DFT results

formula & space group & system & method & remark & result \\
\hline
Ta5W4Pd & P4/mmm & neutral Ta-on-W antisite (8-fold site), 40-atom cell & r2SCAN & - & D(E) averaged from about 0.4 eV below to about 0.4 eV above E$_F$ 0.740 states/eV per atom \\
Cs1 Mo3 Te3 & P6$_3$/m, hexagonal & - & PBEsol & - & formation energy -0.51 eV per atom \\
Co8 Nb1 Ti3 & Cm, monoclinic & zirconium on the titanium site (ZrTi) (next to 12 Co and 4 Ti), 1/9 substitution & PBEsol & doubtful: it relaxed to a cell whose proportions differ from the given one's by over 8% & ΔE$_{sub}$ -0.03 eV \\
Pd5Ni2 & I4/mmm & - & SevenNet-0 (machine-learned potential) & - & lowest optical-branch frequency at the BZ center (negative for an imaginary mode) 66.35 cm-1 \\
Cu1 Mg2 Y2(100) surface & Ibam, orthorhombic & t$_{film}$ = 12.7 Å & r2SCAN & - & D(E) averaged from about 0.2 eV below to about 0.2 eV above E$_F$ 0.879 states/eV per atom \\
Mg1 Pb4 Se5 & C2/m, monoclinic & neutral selenium vacancy (VSe) (site 3 of 3), simulation box of 30 atoms & r2SCAN0 & - & calculated E$_{LUMO}$ − E$_{HOMO}$ 1.026 eV \\
Pd2Au & I4/mmm & - & PBEsol & - & D(E) averaged from about 0.4 eV below to about 0.4 eV above E$_F$ 1.238 states/eV per atom \\
As3 B1 Ga4 Sb2 & R3m, rhombohedral & neutral arsenic vacancy (VAs) (site 1 of 3), 40-atom simulation cell, with respect to the elemental phases & MACE-MPA-0 (machine-learned potential) & - & defect formation energy 1.70 eV \\